| Formula | Case | Theory | Result |
|---|---|---|---|
| prereaction complex for gas-phase formation of Nb(NH2)4Cl and HCl from Nb(NH2)3Cl2 and NH3 by protonolysis | singlet | ωB97X-D3(BJ) | Nb-Cl distance (bond that the reaction breaks) 2.43 Å; Nb-Cl Mayer bond order (bond that the reaction breaks) 0.90; H-N distance (bond that the reaction breaks) 1.02 Å; H-N Mayer bond order (bond that the reaction breaks) 0.96; Nb-N distance (bond that the reaction forms) 2.37 Å; Nb-N Mayer bond order (bond that the reaction forms) 0.39 |
| the reactant complex of the gas-phase insertion Nb(CH3)3Cl2 + SiF2 → Nb(SiClF2)(CH3)3Cl | singlet | ωB97X-D3(BJ) | Nb-Cl distance (bond that the reaction breaks) 2.39 Å; Nb-Cl Mayer bond order (bond that the reaction breaks) 0.93; Nb-Si distance (bond that the reaction forms) 3.89 Å; Nb-Si Mayer bond order (bond that the reaction forms) 0.05; Si-Cl distance (bond that the reaction forms) 2.78 Å; Si-Cl Mayer bond order (bond that the reaction forms) 0.24 |